Calculated properties

The Al–N complex (Al_{Sc}–N_{O}) in cubic scandium(III) oxide (ground-state structure at each charge state q) was studied in DD-r²SCAN (remark: not checked against measurements), where its relaxation volume (charge 0) equals -5.9 Å³.

Within LAK with a full core hole on r²SCAN geometries, an O atom (neighbours Ga at 1.82 Å (which has 4 O), Ga at 1.84 Å (4 O), Ga at 1.99 Å (5 O)) in Ga-Zn-O in the amorphous phase (Ga:Zn at. ratio 2:1) (non-defective cell, melt-quench realization 3, spectrum broadened by 1 eV, photon energies calibrated using the experimental ZnO peak) (remark: not checked against measurements; a learned potential made the glass) is found to have a peak cross-section of the O K-edge absorption (1st of 3 peaks) of 1.19 Mb, a peak cross-section of the O K-edge absorption (2nd of 3 peaks) of 1.01 Mb and a peak cross-section of the O K-edge absorption (3rd of 3 peaks) of 0.56 Mb.

Within ωB97M-V/SMD//B3LYP-D4, the aqueous cleavage of the Ge-F bond of Ge(OH)3-F by HF (3 further explicit waters, etchant at 1 mol/L, associative path) (remark: this method missed its lab check) is found to have a gas-phase electronic part of the Gibbs energy barrier at 25 °C of -29.1 kJ/mol, a continuum solvation part of the Gibbs energy barrier at 25 °C of -3.2 kJ/mol, a zero-point part of the Gibbs energy barrier at 25 °C of 5.8 kJ/mol, a thermal enthalpy part of the Gibbs energy barrier at 25 °C of -1.9 kJ/mol and an entropic (-TΔS) part of the Gibbs energy barrier at 25 °C of 54.0 kJ/mol.

cobalt monosilicide (#198) (B20 structure, loaded in tension along [111] under uniaxial stress) was studied in DFT (r2SCAN) (remark: not checked against measurements), where its engineering tensile strain at the peak stress equals 25 %.

An O atom (bonded to 2 In and 1 Ga; 3.19 Å from the defect) at an O vacancy (charge +2; the missing O was bonded to 2 In, 1 Ga and 1 Zn; nearest metals Zn at 2.2 Å, In at 2.3 Å, In at 2.3 Å, Ga at 2.9 Å and Ga at 3.2 Å) in In-Ga-Zn oxide (amorphous, 1:3:2 metal atomic ratio) was studied in LAK on r²SCAN geometries (remark: such values missed their lab check; a learned potential made the glass), where its quadrupole coupling C_Q of ¹⁷O equals 4.05 MHz.

an O vacancy decorated with NH near the interface of amorphous HfO₂ on amorphous SiO₂ (at a depth of 0.3 Å in amorphous HfO₂ from interface 1) was studied in TASK (remark: one site in one model; the glass itself may hold the carrier; includes a wider rearrangement of the stack; the same calculation in HSE06 missed its lab check), where its transition level above valence band of amorphous HfO2 (0/-2) equals 4.34 eV.

The 13 O atoms (those within 4 Å of the defect) at an O vacancy holding one H (charge +1; as H on metal; the missing O was bonded to 2 In and 2 Zn; nearest metals In at 1.9 Å, Zn at 2.0 Å, Zn at 2.2 Å, In at 3.0 Å and Ga at 3.0 Å) in In-Ga-Zn oxide (amorphous, 1:1:4 metal atomic ratio) was studied in DFT (r2SCAN) (remark: not checked against measurements; a learned potential made the glass; without the cell's charged background, about 0.2 eV higher per unit of positive charge), where its mean initial-state O 1s binding-energy shift (relative to the same atoms without the defect) equals 0.34 eV.

Pt(CH₃)₂F₄ + Al(CH₃)₃ → Pt(CH₃)₃F₃ + Al(CH₃)₂F (gas-phase ligand exchange) was studied in transition-state theory with Eckart tunneling on ωB97M-V//ωB97X-D3(BJ) (remark: not checked against measurements; the pair may be trapped as a complex), where its log10 of the reaction probability per collision (100 °C, high-pressure limit) equals -12.7, its log10 of the reaction probability per collision (200 °C, high-pressure limit) equals -11.4, its log10 of the reaction probability per collision (300 °C, high-pressure limit) equals -10.6 and its log10 of the reaction probability per collision (400 °C, high-pressure limit) equals -9.9.